Simulation summary

## CuGaSnS₄ [I4̄]
derived from the RPA on formation and cohesion (on r2SCAN's orbitals) results
formation energy per sulfur atom in the random phase approximation: -1.10 eV